Sr2BiTaO6 in Fm-3m | GGA-PBEsol | harmonic average of the effective mass of holes over crystal directions: 0.346 m_0
BaInP in P3m1 | BLYP+D3 | formation energy from the elements: -0.9 eV per atom
ZrNiGe half-Heusler, +3% equibiaxial strain in (001) | r²SCAN | calculated Eg^dir: 1.138 eV
Pb5S2Se2Te in R3m, +1% uniaxial strain along [0001] | HSE | cell volume per atom: 29 A^3/atom
MgLaCuP2 in P3m1 | LDA | Debye temperature from elastic constants: 379.9 K
NbCuZn2 in Cmmm | HSE | density of states within about 0.4 eV of the Fermi energy: 0.328 states/eV per atom
V5Al in Cmmm | GGA-PBEsol | formation energy from the elements: -0.1 eV per atom
MoPd2Zn in I4/mmm | MACE-MPA-0 (machine-learned potential) | arithmetic mean of the Voigt and Reuss shear moduli: 58.23 GPa | Young's modulus E in the Hill approximation: 156.1 GPa | single-crystal elastic constant C11: 196.6 GPa | single-crystal elastic constant C12: 144.3 GPa | single-crystal elastic constant C13: 137.0 GPa | single-crystal elastic constant C33: 238.7 GPa
Mg2YSi2 in P4/mmm, (001) in-plane biaxial strain of +1.6%, no out-of-plane cell relaxation | HSE (remark: without LO-TO splitting) | top zone-centre optical mode: 475 cm⁻¹
CuGa3P2Se2 in P-4m2 | SG4 | average electron effective mass: 0.08 m_0
Ca2SnTe3 in Immm, uniaxially strained by +2% along [010] | PET-OMAD-S (machine-learned potential) | ΔE vs. the undeformed cell: 3.711 meV per atom | uniaxial stress σ (positive in tension): 1.828 GPa
K2PbSe2O8 in R-3m | GGA-PBEsol | wavenumber of the lowest-lying optical phonon at the Brillouin zone centre (negative if imaginary): -29.78 cm⁻¹ | direction-averaged optical dielectric constant: 3.315 | polarization-averaged long-wavelength refractive index: 1.821 | birefringence n∥ − n⊥ relative to the optic axis: -0.120
ordered Sn0.25Ge0.25Si0.5O2 in C2/m | HSE | calculated Eg^dir: 4.642 eV
Lu3ScS3O4 in Amm2 | MACE-MPA-0+D3(BJ) (machine-learned potential) | arithmetic mean of the Voigt and Reuss shear moduli: 47.33 GPa | Young's modulus E in the Hill approximation: 123.5 GPa | maximum zone-centre phonon frequency ω_max of the modelled cell: 529.3 cm⁻¹ | energy relative to the composition-weighted average of Lu4S3O4 and Sc4S3O4 in their Amm2 forms: -2.788 meV per atom | νH: 0.305 | polycrystalline longitudinal sound velocity: 4.815 km s⁻¹
Nb3Ta2Mo2 in R-3m | r²SCAN | cell volume per atom: 17 A^3/atom
In6LuScO2 in Fm-3m | rev-vdW-DF2 (remark: doubtful: it includes the strain energy of another functional's geometry) | formation energy from the elements: -0.4 eV per atom
ordered ZrCu2Si0.5Ge1.5 in Amm2 | GGA-PBEsol (remark: doubtful: it relaxed to a cell whose proportions differ from the given one's by over 8%) | calculated band gap: 0.0 eV
NbZnIn2 in P4/mmm | MACE-MPA-0 (machine-learned potential) | bulk modulus K: 102 GPa
SrCo2Al3 in P6/mmm | r2SCAN+rVV10 | cell volume per atom: 17 A^3/atom
GaAsO4 in I41/amd | HSE06+BSE | refractive index at 589 nm including excitonic effects: 2.010
InGa2P3 in P3m1, +1.6% equibiaxial strain in (0001) | SG4 | calculated Eg^dir: 0.913 eV
ordered SnSe0.5S1.5 in R-3m, +2.4% equibiaxial strain in (0001) | DD-r2SCANH | calculated band gap: 1.8 eV
KRbH2F4 in I422 | r²SCAN | wavenumber of the lowest-lying optical phonon at the Brillouin zone centre (negative if imaginary): 78.87 cm⁻¹ | direction-averaged optical dielectric constant: 1.899 | polarization-averaged long-wavelength refractive index: 1.378 | birefringence n∥ − n⊥ relative to the optic axis: -0.018
vacancy-ordered double perovskite Cs2ZrBr6 in Fm-3m | PET-OMat-S+D3(BJ) (machine-learned potential) | bulk modulus K: 14 GPa